a freestanding (-111)-oriented monoclinic HfO2 (P21/c) thin film with a thickness of 6 cation layers (bare, doped with 1 Ti for Hf per 44 Å² cell, dopants in the second cation layer) was studied in LDA on r²SCAN+rVV10 geometries (remark: not checked against measurements), where its energy of solution of rutile TiO2 with formation of monoclinic HfO2 equals 0.336 eV per Ti and its doping-induced change in the vacuum level difference (dopant-side surface minus opposite surface) equals 0.04 eV. fluorinated m-ZrO2(001), with 7.5 bridging F per nm², after adsorbing 3.7 HF per nm² (surface area of 1.07 nm² per cell) was studied in r²SCAN+rVV10, where its mean QTAIM (Bader) atomic charge of added F bonded to 1 Zr equals -0.70 e and its r(F-Zr), average bond length for added F atoms bonded to 1 Zr equals 1.931 angstrom. the gas-phase reaction TiH4 + HF → TiH3F + H2 was studied in PBE0-D3(BJ) (remark: not checked against measurements), where its heat of reaction at 298 K (ΔH, negative if exothermic) equals -232.2 kJ/mol and its reaction entropy ΔS_r (298 K, 1 bar) equals -10 J/(mol K). an isolated Ir⁰–Au⁰ atom pair (lowest potential curve found, separated-atom asymptote set to zero) was studied in scalar-relativistic MP2 (remark: not checked against measurements; lacks spin-orbit coupling, which matters here; less sure, as one determinant describes the pair poorly), where its interaction potential at an internuclear distance of 1.6 Å equals 19.75 eV and its interaction potential at an internuclear distance of 1.8 Å equals 6.244 eV.